Calculations on initially bare W(110), after adsorbing 4.7 Cl per nm² (0.85 nm² cell) with r²SCAN+rVV10 yield a number of back bonds broken in the simulation cell of 0.0.
With ωB97X-D3(BJ), we obtain for gaseous TaCl4(O2CH)⁻ (doublet, anion of: tetrachloro(formato)tantalum) a θ_max(Cl–Ta–O) of 152 degrees and a θ_O-Ta-O of 59 degrees.
Calculations on the etch step (*O)2SiF2 + PF3(g) → (*O)SiF3 + *OPF2 (PF3 breaking the Si-O back bond; once the site has reacted with 1 HF) on α-cristobalite SiO2(101) with 4.9 single silanols per nm² (1.63 nm² cell) with r²SCAN+rVV10 (remark: charges from the smooth valence density) yield a net charge of the gas-derived atoms at the transition state from Bader analysis of -0.12 e and a Σq_Bader (gas-derived atoms, products adsorbed) of -0.09 e.
With GGA-PBEsol, we obtain for strontium-doped HfO₂ in the polar Pca2_1 phase, Sr on 3.12% of cation sites with compensating V_O on 1.56% of O sites ((001)-oriented film, ε = 0% (biaxial), one Hf₃₁SrO₆₃ special quasirandom structure, monodomain, x1 along the long cell axis, x3 along P referenced to fluorite) (remark: not checked against measurements) a stiffness coefficient C11 of 372 GPa, a stiffness coefficient C22 of 373 GPa, a stiffness coefficient C33 of 371 GPa, a stiffness coefficient C23 of 124 GPa, a stiffness coefficient C13 of 115 GPa and a stiffness coefficient C12 of 145 GPa.
With HSE06 on r²SCAN geometries, we obtain for substitutional Ge_(1−x)As_x (Fd-3m, x = 3.12%, [As] = 1.4×10²¹ cm⁻³) (neutral dopants on a regular lattice, r2SCAN cell of the dopant-free crystal, SOC off, L valley used for the CBM) (remark: this method missed its lab check; the band edge that is followed isn't the host's outermost in this method) a calculated energy gap change due to doping, between the band edges of host character of -0.043 eV.
With r²SCAN, we obtain for Se on Si's site in diamond cubic Si (Fd-3m) (net spin 0 μB at charge +2 and 1 μB at charge +1) (remark: such values missed their lab check) a ΔE_rel at q = +2, initial geometry q = +1 of 0.03 eV, a mean number of phonons emitted (Huang–Rhys factor) on relaxing in charge state +2 from the charge +1 geometry of 0.71, an energy of the effective phonon mode at charge +2, 1D configuration coordinate for the +2/+1 transition of 37 meV, a ΔE_rel at q = +1, initial geometry q = +2 of 0.03 eV, a mean number of phonons emitted (Huang–Rhys factor) on relaxing in charge state +1 from the charge +2 geometry of 0.71 and an energy of the effective phonon mode at charge +1, 1D configuration coordinate for the +2/+1 transition of 37 meV.
Calculations on a Zn atom (bonded to 4 O; 3.39 Å from the defect) at an O vacancy (charge 0; the missing O was bonded to 2 Ga and 1 Zn; nearest metals Ga at 1.6 Å, Ga at 1.6 Å, Zn at 2.9 Å, Zn at 3.4 Å and Zn at 3.4 Å) in a-Ga-Zn-O (cation ratio Ga:Zn = 1:2) with r²SCAN (remark: not checked against measurements; a learned potential made the glass; includes a lasting rearrangement of the glass; with the core hole its sign may differ) yield an initial-state Zn 1s core-level binding energy shift relative to the Zn average in the defect-free film of 0.09 eV and an initial-state chemical shift of the Zn 1s XPS binding energy from the same atom's defect-free value of 0.04 eV.
Calculations on an H atom (neighbours Zn at 1.68 Å (which has 2 O), In at 1.90 Å (4 O); nearest O at 2.78 and 2.80 Å) at an O vacancy holding one H (charge 0; as H on metal; the missing O was bonded to 1 In and 2 Zn; nearest metals Zn at 1.9 Å, In at 2.4 Å, Zn at 2.9 Å, Ga at 3.1 Å and Ga at 3.4 Å) in low-density amorphous InGaZnO₄ (5.24 g/cm³) with r²SCAN (remark: a learned potential made the glass; the structure isn't a minimum in HSE06; this form is never the stable one in HSE06) yield a s-projected atomic spin population (PAW sphere) of 0.012 electrons.
Calculations on an O atom (bonded to 2 In and 1 Ga; 1.88 Å from the defect) at interstitial H (charge -1; as a hydroxyl; nearest metals Ga at 2.5 Å, In at 2.6 Å, Ga at 2.8 Å, In at 3.2 Å and In at 3.3 Å) in amorphous In-Ga oxide (In:Ga = 1:1) with LAK on r²SCAN geometries (remark: such values missed their lab check; a learned potential made the glass; metals trap two of the electrons, and in HSE06 such forms are almost never as stable as charge +1) yield a NQCC C_Q for ¹⁷O of -4.45 MHz.
With HSE06 on r²SCAN geometries, we obtain for an O atom (neighbours Ga at 1.84 Å (which has 3 O), Ga at 1.88 Å (5 O), Ga at 1.98 Å (3 O); 2.39 Å from the defect) at an O vacancy holding one H (charge 0; as H on metal; the missing O was bonded to 3 Ga; nearest metals Ga at 2.2 Å, Ga at 2.4 Å, Ga at 2.6 Å, Ga at 3.1 Å and Ga at 3.3 Å) in Ga₂O₃ (amorphous) (remark: a learned potential made the glass; this form is never the stable one in HSE06) a s-projected atomic spin population (PAW sphere) of 0.010 electrons and a p component of the local spin magnetization in the PAW sphere of 0.048 electrons.
Calculations on a shorted metal-ferroelectric-metal structure of Pca2_1 Hf₀.₅Zr₀.₅O₂(001) with O-terminated IrO₂(100) as top and bottom electrodes (8 cation planes thick, ordered alloy, rutile IrO2 strained to fit the film, abrupt single-domain model, polarization counted from cubic fluorite, polarized from bottom to top, with one O vacancy in the outermost layer at the top interface, one per 79 Å², neutral cell) with PBEsol on r²SCAN+rVV10 geometries (remark: not checked against measurements; the film became distorted at an interface) yield a vacancy formation energy E_f (O₂ reference at 0 K, no correction) of 3.05 eV.
Calculations on the reaction Hf(NMe2)4 → Hf(NMe2)3* + NMe2* (Hf(NMe2)4 = tetrakis(dimethylamido)hafnium) at a full inhibitor layer of 3-hexyne (bound by hexyne → C6H9* + ½ H2; 2.7 per nm²), less one molecule per cell, on bare Cu(111) (1.48 nm² cell) with rev-vdW-DF2//r²SCAN+rVV10 (remark: not checked against measurements; the inhibitors move aside, over an unknown barrier) yield a reaction energy from the separated reactants to the adsorbed products of 0.70 eV.